Simulation summary

Crystal, Space group, Case, Functional, Result
HgGa4P4Se, Cm, "As substituting for P (site 1 of 4), 1 in 12", HSE06, computed width of the largest electronic gap close to EF 1.586 eV; computed ε(lowest unoccupied) − ε(highest occupied) 1.586 eV
InSn₃, "P6₃/mmc, no. 194", -, r2SCAN, V/N 26.8 Å3/atom